First-principles data

Calculations on the SiH3 adlayer on the Mo/Si-terminated (110) surface of tetragonal MoSi2 (1.25 nm² surface supercell) with rev-vdW-DF2 (remark: not checked against measurements) yield a mean reaction energy per adsorbate for forming the adlayer from SiH4(g) and H2(g), at 6.4 nm⁻² of -0.92 eV, a mean reaction energy per adsorbate for forming the adlayer from SiH4(g) and H2(g), at 7.2 nm⁻² of -0.77 eV and a mean reaction energy per adsorbate for forming the adlayer from SiH4(g) and H2(g), at 8.0 nm⁻² of -0.65 eV.

With optB88-vdW//r2SCAN+rVV10, we obtain for the reaction O-H* + HfCl4 → O-HfCl3* + HCl at a full inhibitor layer of benzotriazole (bound by benzotriazole + OH* → C6H4N3* + H2O; 2.1 per nm²) on OH-terminated amorphous SiO2 (4.1 OH nm⁻²) (1.45 nm² surface unit cell) (remark: not checked against measurements; one patch of a glass that a learned potential made; the slab has a lower form) a TS energy relative to separated reactants of -0.33 eV, an Ea from the adsorbed state of 0.84 eV, a change in transition-state energy due to the inhibitor (inhibited − uninhibited, most favorable site on each) of 0.36 eV, a ΔE_rxn (separated reactants → adsorbed products) of -0.40 eV and a ΔE_rxn (separated reactants → separated products) of -0.18 eV.